We ran rev-vdW-DF2 on the Mo(321) surface reaction step Al(CH₃)₃F(s) + MoF₅(s) → Al(CH₃)₂F(s) + Mo(CH₃)F₅(s), with (s) denoting an adsorbed surface species (remark: this method missed its lab check; a bond is so stretched that an adsorbate may be little more than its pieces; the barrier may be far too high, as the path may not begin at the reactant's lowest pose; only an estimate, as no saddle converged) and found that its activation barrier from the separately adsorbed reactants is 1.17 eV.
When the reaction Ru(C2H5)Cp(CO)2* + O* → Ru(C2H5)Cp(CO)* + CO2* on Ru(10-15) is calculated with rev-vdW-DF2 (remark: this method missed its lab check; a lower path, on which other bonds change too, may exist; a much lower path may exist), the activation barrier from the separately adsorbed reactants is 2.19 eV.